Compound, Space group, System, Functional, Remark, Net p spin on the atom (in its PAW sphere) [electrons]
monoclinic ZrO2, P21/c, "C on O's site next to Ge on Zr's site, charge +1, spin 1/2, on the O site with 4 Zr at a mean 2.21 Å, about C1 symmetry, nucleus: O with 3 Zr at 2.09 to 2.22 Å, 2.83 Å from the atom with the most spin", HSE06, this charge is never the stable one, 0.005